DFT-r2SCAN run on P on the Si site at the (110) twin boundary in MnP-type NiSi, substituting for Si 1.0 Å from the boundary plane, one solute atom per 0.68 nm² (remark: not checked against measurements) finished: solute binding energy relative to a substitutional site in bulk NiSi, negative if bound = -0.09 eV